rSCAN predicts that Sr2Rh (space group Fm-3m) has an average DOS within approximately ±0.4 eV of the Fermi level of 0.706 states/eV per atom. PET-OMat-S (machine-learned potential) gives La2Ni4InPb (space group Pmm2) (1 + 1 superlattice) a formation energy from the elements of -0.40 eV per atom. PET-OMat-S (machine-learned potential) gives Mg2SrGe2 (space group I4/mmm, tetragonal) a modulus of rigidity (Hill average) of 28.32 GPa, an E_VRH of 69.84 GPa, a second-order elastic constant C11 of 87.66 GPa, a second-order elastic constant C12 of 12.78 GPa, a second-order elastic constant C13 of 29.25 GPa and a second-order elastic constant C33 of 74.85 GPa. hybrid DFT (HSE06) gives YSe2 (space group Immm, orthorhombic) (remark: doubtful: the cell's symmetry or starting geometry may have kept it from a lower structure) a computed E_gap of 0.00 eV.